Compound & System & Functional & Remark & ΔE$_{TS}$ vs. DB⁰ + H$_{2}$S(g) [eV] \\
\hline
Ga dangling bond back-bonded to three N atoms near the interface of SiO$_{2}$ on the polar faces of GaN & 0.7 Å into the GaN from interface 1, the Ga face, (0001), of GaN against SiO2, total charge 0, reaction: Ga• + H2S → Ga-SH + H & HISS & one path at one site in one model; the dangling bond's spin starts on another atom; a route with other bond changes is lower; the released atom ends up bonded, not free; not checked against measurements & 1.97 \\